DFT results

1. AuSeO3 (P-1): HSE06+D3 computed least direct gap 2.71 eV, computed band gap with spin-orbit coupling 2.37 eV, density 6.92 g/cm³, energy above competing phases 50 meV/atom
2. trigonal SrGe2: r²SCAN phonon-limited resistivity at 300 K along the best direction in r2SCAN, with any correction for spin-orbit coupling 44.11 μΩ cm
3. Al2Hf (No. 227): Meep, on r²SCAN wire-grid extinction ratio at 365 nm 33.1 dB, wire-grid transmittance at 365 nm 66 %
4. ZnRu3Nb2 (No. 164): r²SCAN volume 14.9 Å³ per atom
5. CuPt-ordered In2SbAs (R3m), (11-20) surface: r²SCAN+rVV10 surface energy 0.56 J/m²
6. Y4Ni3Al (Pmm2): r²SCAN, from the optical spectrum plasma energy of the free electrons 2.89 eV
7. Ba5ScO6 (C2/m): r²SCAN computed band gap 0.00 eV
8. PbZnVO5H (No. 19): r²SCAN+U bulk modulus 86 GPa
9. CsRb2HoP2O8 (No. 164): HSE (remark: 4f levels left out) computed band gap 6.76 eV
10. CdHg2MgTe4 (No. 121): a calculation of effective masses (r²SCAN on HSE06's structure, without spin-orbit coupling) holes' distance to the next band at their edge 0.00 eV
11. Ca3HgO4 (Pmmn): r²SCAN+rVV10 density 4.91 g/cm³, cohesive energy 4.81 eV/atom
12. Be2ZnTe3 (No. 9): AMSET without the carriers' screening of phonons (r²SCAN's bands fitted to HSE06's, with spin-orbit coupling) share of polar phonons in the pure crystal's scattering of electrons at 300 K 86 %, ratio of the best axis's peak power factor with electrons at 300 K by AMSET to the worst axis's at that doping 1.2, peak power factor with electrons at 300 K by AMSET along the best axis 18.4 μW/(cm K²), conductivity with 10¹⁹ electrons per cm³ at 300 K by AMSET 136 S/cm, mobility with 10¹⁹ electrons per cm³ at 300 K by AMSET 85 cm²/(V s)
13. Mn7F16 (No. 12), (001) slab: r²SCAN work function 5.39 eV
14. ScAgS2 (No. 160): r²SCANh (remark: without LO-TO splitting) highest zone-center phonon 371 cm⁻¹
15. Ga12Mo (No. 229): r²SCAN formation energy -0.04 eV per atom
16. AlDyO3 (No. 62): PBEsol, with the gap widened to HSE06's (remark: 4f levels left out) electronic permittivity with the gap widened to HSE06's 3.7, static permittivity with the gap widened to HSE06's 18.7
17. InSbTe3 (R3m): r²SCAN+rVV10 free path beyond which half of the heat is carried at 300 K by the Boltzmann equation in r2SCAN 10.0 nm, mean lattice thermal conductivity with one isotope of each element at 300 K by the Boltzmann equation in r2SCAN 0.75 W/(m K), share of the heat-carrying phonons' scattering that is by four-phonon collisions at 300 K by the Boltzmann equation in r2SCAN 12.0 %, lattice thermal conductivity in its best direction at 300 K by the Boltzmann equation in r2SCAN 0.98 W/(m K)
18. Pt3NiSi4 (No. 11): r²SCAN with the coupling to phonons Sommerfeld coefficient γ in r2SCAN 6.38 mJ/(mol K²)
19. L12 TaRh3 (Pm-3m): r²SCAN share of the positive part of the expansion at 300 K that modes with a negative Grüneisen parameter cancel, by r2SCAN 0.00 %, mean linear thermal expansion at 300 K in the full quasi-harmonic approximation by r2SCAN 7.8 10⁻⁶/K
20. TaTiCaNaO6 (No. 4), temperature: 300: HSE lattice thermal conductivity in its best direction at 300 K by the Boltzmann equation in HSE06 3.41 W/(m K), mean lattice thermal conductivity with one isotope of each element at 300 K by the Boltzmann equation in HSE06 3.32 W/(m K), share of the heat-carrying phonons' scattering that is by four-phonon collisions at 300 K by the Boltzmann equation in HSE06 10.4 %, free path beyond which half of the heat is carried at 300 K by the Boltzmann equation in HSE06 18.6 nm, lattice thermal conductivity along a at 300 K by the Boltzmann equation in HSE06 3.28 W/(m K), lattice thermal conductivity along b at 300 K by the Boltzmann equation in HSE06 3.41 W/(m K)
21. MgSr2Ge2N2 (No. 11), (011) slab: r²SCAN surface energy 0.65 J/m²
22. SnSr4N4 (No. 2): Boltzmann equation in r²SCAN+U share of the lattice thermal conductivity that is tunnelling between modes at 300 K by the Boltzmann equation in r2SCAN+U 13.03 %, ratio of the best direction's lattice thermal conductivity to the worst's at 300 K by the Boltzmann equation in r2SCAN+U 1.30, lattice thermal conductivity in its worst direction at 300 K by the Boltzmann equation in r2SCAN+U 2.45 W/(m K), mean width of the phonons, as a share of their frequency, at 300 K by the Boltzmann equation in r2SCAN+U 2.97 %, mean lattice thermal conductivity at 300 K by the Boltzmann equation in r2SCAN+U 2.73 W/(m K)
23. GaCuSeS (No. 9), (010) slab: r²SCAN surface energy 0.46 J/m²
24. W3Ba2O10 (No. 12), (100) slab: r²SCAN work function 3.48 eV